Q: What does r2SCAN give for rhombohedral LaSc₂Au₄Zn intermetallic (R3̄m)?
A: The La 5d projected DOS at the Fermi level (states/eV per La atom) is 0.82, the La 4f projected DOS at the Fermi level (states/eV per La atom) is 0.11, the Sc 3d projected DOS at the Fermi level (states/eV per Sc atom) is 1.00, the Au 5d projected DOS at the Fermi level (states/eV per Au atom) is 0.061 and the Zn 3d projected DOS at the Fermi level (states/eV per Zn atom) is 0.007.